Computed values

Within SevenNet-0 (machine-learned potential), In2Zn3GeO8 (Cm) is found to have an incompressibility of 145 GPa.